* WSSe (R3m), +1.5% biaxial strain in the (0001) plane: r2SCAN+D3(BJ) energy relative to the unstrained cell 6.999 meV/atom, mean in-plane stress, positive in tension 3.901 GPa
* Ba₄O₃ (P4̄3m), +1.2% biaxial strain in the (111) plane: r2SCAN+D3(BJ) energy relative to the unstrained cell 1.432 meV/atom, mean in-plane stress, positive in tension 0.602 GPa